Computed values

Within r2SCAN, InLaSn2 in No. 123 is found to have a number of electrons in occupied 5d states per La atom of 2.4, a band center ε_5d − EF of occupied La states of -2.59 eV, a number of electrons in occupied 4f states per La atom of 0.2, a band center ε_4f − EF of occupied La states of -1.15 eV, a number of electrons in occupied 5s states per In atom of 1.3 and a band center ε_5s − EF of occupied In states of -4.99 eV. Ir2SbSn in No. 26 was studied in r2SCAN, where its number of electrons in occupied 5s states per Sb atom equals 1.6, its band center ε_5s − EF of occupied Sb states equals -10.37 eV, its number of electrons in occupied 5p states per Sb atom equals 3.1 and its band center ε_5p − EF of occupied Sb states equals -4.51 eV. AuHgTe3U in No. 63 was studied in r2SCAN+rVV10, where its number of electrons in occupied 5d states per Hg atom equals 10, its band center ε_5d − EF of occupied Hg states equals -6.37 eV, its number of electrons in occupied 5d states per Au atom equals 9.6, its band center ε_5d − EF of occupied Au states equals -4.56 eV, its number of electrons in occupied 6d states per U atom equals 2.7 and its number of electrons in occupied 5f states per U atom equals 3.0. Within r2SCAN+rVV10, TlMgPO4·6H2O in No. 31 is found to have a number of electrons in occupied 6s states per Tl atom of 2.0, a Tl 6s-band center vs. VBM (occupied states) of -2.52 eV, a number of electrons in occupied 6p states per Tl atom of 0.5, a Tl 6p-band center vs. VBM (occupied states) of -2.17 eV, a number of electrons in occupied 1s states per H atom of 0.4 and a H 1s-band center vs. VBM (occupied states) of -6.78 eV.